Calculated properties

- hydroxylated wurtzite ZnO(0001), with 5.6 bridging OH per nm², surface Zn atom (bonded to 4 O; 1.3 Å below the adsorbate-free surface's top heavy atom) beside the adsorbed product of the step O-H* + GaCl3 → O-GaCl2* + HCl, coverage 0.92 per nm²: r²SCAN on r²SCAN+rVV10 geometries (remark: the slab has an unscreened polarization field; the product may have lower forms) Bader charge of Zn (ground state) 1.29 e, Bader charge of Zn (with the core hole, counting its charge) 1.86 e
- clean Cu(111), Zn atom (bonded to 2 C, and to 2 Cu of the surface) of intact adsorbed ZnEt2, adsorbate coverage of 0.67 per nm²: r²SCAN on r²SCAN+rVV10 geometries (remark: at best metastable, as a reacted form is lower) Bader charge of Zn (ground state) 0.64 e, Bader charge of Zn (with the core hole, counting its charge) 1.03 e, adsorbate's gain of Bader electrons with the core hole (which overstates the charge transfer) 0.66